Computed values

bare Mo(110), surface Mo atom (bonded to 10 Mo, and to Al of the adsorbate; 0.1 Å below the adsorbate-free surface's top heavy atom) beside intact adsorbed AlMeCl2, coverage 0.89 per nm² by r²SCAN+rVV10 (remark: at best metastable, as a reacted form is lower) -> shortest bond length Mo-Mo 2.61 Å, longest bond length Mo-Mo 3.21 Å, bond length Mo-Al (to the adsorbate) 2.63 Å